* amorphous InGaZnO_x (In/Ga/Zn molar ratio 3/2/1), Zn atom (bonded to 5 O; 3.06 Å from the defect) at an O vacancy with one H 2.9 Å away (charge -1; as H on metal; the missing O was bonded to 1 In, 1 Ga and 2 Zn; the metals nearest to the vacant site are Ga at 1.7 Å, In at 1.9 Å, Zn at 2.2 Å, Zn at 2.3 Å and In at 3.6 Å): HSE06 on r2SCAN geometries (remark: such values missed their lab check; a learned potential made the glass; it may ionize in a larger cell; metals trap two of the electrons, and in HSE06 such forms are almost never as stable as charge +1) C_Q(⁶⁷Zn) -11.7 MHz
* RhAl [Pm-3m], Fe migration by the vacancy mechanism, on Al's site, paired with a vacancy of Al: PBEsol on r2SCAN geometries (remark: the same calculation in r2SCAN missed its lab check) Q at fixed vacancy concentration 2.71 eV
* amorphous In-Ga oxide (In:Ga = 2:1), O atom (bonded to 2 In and 1 Ga at 1.87 to 2.08 Å), defect-free, quenched sample 4: r²SCAN (remark: such values missed their lab check; a learned potential made the glass) C_Q(¹⁷O) 5.04 MHz, quadrupolar asymmetry parameter ηQ 0.39
* V_O near the HfO2/GaN(0001) interface, 3.7 Å into the amorphous HfO2 from interface 1, the Ga face, (0001), of GaN against HfO2, at a site bonded to 3 Hf, Fermi level at the VBM of GaN, against O2 molecules: HSE06 (remark: one site in one model; not converged with the cell's size; not checked against measurements) ΔHf (q = +1) 2.14 eV
* reaction Ir(C2H4)2(Cp)* → Ir(C2H4)2* + (Cp)* on Ir(111) precovered with 1.9 (Cp) per nm², 1.61 nm² cell: harmonic transition-state theory on r2SCAN+rVV10//rev-vdW-DF2 (remark: the same calculation in rev-vdW-DF2 missed its lab check on clean surfaces' barriers; the layer has a lower arrangement that the search missed; the path may rise further; any barrier to entering the layer is left out; only an estimate, as no saddle converged; may be too fast, as any rise to the separated fragments isn't counted) log10 γ (reaction probability per gas-phase collision with the surface, no blocking by the layer, 300 °C) -3.3
* amorphous InGaZnO_x (In/Ga/Zn molar ratio 2/3/1), O atom (neighbours Ga at 1.93 Å (which has 4 O), In at 2.16 Å (6 O), In at 2.18 Å (5 O), In at 2.41 Å (6 O)), defect-free, quenched sample 2, 1 eV broadening, energy scale calibrated to ZnO's measured peak: r2SCAN with a full core hole (remark: not checked against measurements; a learned potential made the glass) absolute height of the 1st of 2 peaks in the oxygen K-edge absorption spectrum 1.23 Mb, X-ray absorption cross-section σ at the 2nd of 2 O K-edge peaks 0.76 Mb
* one Mg adatom on Cl/Si(100)-(2×1) with Cl–Si–Si–Cl dimers: r2SCAN+rVV10 (remark: this method missed its lab check on metal adatoms; the adatom is metastable, as it's lower once it enters or rearranges the surface; may depend on the cell and k-mesh) adatom adsorption energy E_ads (gas-phase atom as zero, negative if bound) -1.255 eV
* monoclinic hafnium(IV) oxide, La–Zr complex (La_Hf–Zr_Hf), charge +2, spin 3/2, about C1 symmetry, nucleus: O with 1 Zr at 2.05 Å, 1 Hf at 2.22 Å, 1 O at 2.31 Å and 1 La at 2.36 Å, 5.96 Å from the atom with the most spin: PBEsol on HSE06 geometries ¹⁷O isotropic hyperfine coupling constant -12.4 MHz, anisotropic ¹⁷O hyperfine coupling constant b (A∥ = a + 2b) -20.4 MHz, ¹⁷O quadrupolar coupling constant CQ -6.51 MHz, ∫(ρ↑ − ρ↓) dV over the atom's Voronoi cell 0.406 electrons
* HI adsorbed on Al-terminated D023-ZrAl3(110): RPBE//rev-vdW-DF2 (remark: the same calculation in rev-vdW-DF2 missed its lab check; some starts fell apart, so it may be short-lived) surface binding energy of the adsorbate, Eb (negative if bound) -0.03 eV
* amorphous InGaZnO_x (In/Ga/Zn molar ratio 1/2/1), Ga atom (bonded to 5 O; 2.56 Å from the defect) at an O vacancy (charge 0; the missing O was bonded to 1 In and 3 Ga; nearest metals Ga at 1.4 Å, In at 2.0 Å, Ga at 2.3 Å, Ga at 2.6 Å and Ga at 3.5 Å): HSE06 on r2SCAN geometries (remark: such values missed their lab check; a learned potential made the glass) ⁷¹Ga NMR quadrupolar coupling parameter C_Q 14.8 MHz
* In-Ga-O in the amorphous phase (In:Ga at. ratio 3:1), In atom (neighbours O at 2.01, 2.12, 2.16 and 2.23 Å; H at 1.84 Å; nearest metal In at 3.29 Å; 1.84 Å from the defect) at an O vacancy holding two H (charge 0; as two H on metals; the missing O was bonded to 4 In; nearest metals In at 2.2 Å, In at 2.2 Å, In at 2.2 Å, In at 2.4 Å and In at 3.7 Å): r2SCAN ΔSCF (remark: not checked against measurements; a learned potential made the glass) In 3d core-level shift (CLS) from the mean In binding energy in the pristine film 0.09 eV
* 4H-carborundum, Be replacing C (Be_C), 4H polytype, charge +2, on the C site with 4 Si at 1.89 Å: r²SCAN (remark: such values missed their lab check; the frozen core may make Si's shifts 10 to 20% too large) initial-state Si 2p core-level binding energy shift relative to pristine bulk for an atom 1.9 Å from the defect center (3rd highest value among 3 inequivalent site types at that distance) 1.07 eV, initial-state Si 2p core-level shift (ΔBE) from pristine bulk for one atom in the shell 1.9 Å from the defect center, ranked 2nd of the shell's 3 site classes by decreasing value 1.21 eV, initial-state Si 2p core-level binding-energy shift relative to the perfect crystal (single atom 1.9 Å from the defect center, highest value among 3 inequivalent sites at that distance) 1.32 eV, initial-state shift in Si 2p core-electron binding energy (ΔCEBE) from its perfect-crystal value, for a single atom 2.8 Å from the defect center 0.64 eV, Si 2p core-electron binding energy shift ΔCEBE referenced to defect-free bulk (initial-state model, mean of 2 atoms at a distance of 2.9 Å from the defect centre) 1.12 eV, initial-state shift in Si 2p core-electron binding energy (ΔCEBE) from its perfect-crystal value, for a single atom 3.0 Å from the defect center 1.18 eV